BAs (dopant: Be, doping density: 10^18.05/cm³, growth: 900 °C at anion share 1)
functional: HSE06 (33% exact exchange in cubic BN) with charge corrections
acceptor level measured from the valence-band edge: 0.0488 eV

sodium-doped ZnTe containing 34 mol% MgTe, with a dopant concentration of 10^20.7 cm⁻³, after growth in 10^−1 bar of hydrogen at 1000 °C and anion share 1 followed by annealing at 500 °C
functional: VASP (PBEsol with hybrid band edges)
acceptor level measured from the valence-band edge: 0.104 eV